Simulation summary

Formula, Space group, Case, Method, Result, experimental value
BaPd2Ge2, I4/mmm, (103) surface, PBEsol, work function 3.3 eV, -
scandium lead bismuth telluride (Sc₃PbBiTe), #186, -, r²SCAN+rVV10, net magnetic moment 0.0 μB/atom, -
Ta8WRe3Au12, P4mm, -, r2SCAN, bulk modulus 218 GPa, -
ordered lithium ferrite (Fe₅LiO₈), -, -, r2SCAN, net magnetic moment 0.4 μB/atom, "saturation moment per atom = 0.34 μB (absolute saturation, 0 K)"
Ba4As3, I-43d, -, r²SCAN+rVV10, net magnetic moment 0.0 μB/atom, -
NOF₃, #160, -, HSE06, calculated band gap 7.8 eV, -
In₃CdAsSe₄, #1, -, r²SCAN+rVV10, "lowest optical vibration at Γ 55 cm⁻¹; highest vibration at Γ, with the longitudinal shift 240 cm⁻¹; largest principal static permittivity 11.2", -
Pt₃Ga₂ intermetallic, #148, (0001) facet, PBEsol, surface energy 1.1 J/m2, -
Sn₃TeSe₂, #62, "temperature: 600, carriers: electrons, doping: 19", r2SCAN, "rate at which polar phonons scatter electrons in the pure crystal at 600 K 81.8 per ps; electrons' deformation potential 3.1 eV; electronic permittivity, as AMSET was given it 16.7", -
magnesium zinc phosphide (MgZnP₄), #76, -, HSEsol, volume 21 Å³/atom, -
Ho₃AsSeS, #156, -, "r²SCAN+rVV10, from the optical spectrum", plasma energy of the free electrons 4.34 eV, -
Bi2GaO6, P42/mnm, -, r2SCAN, shear modulus 61 GPa; Young's modulus 162 GPa, -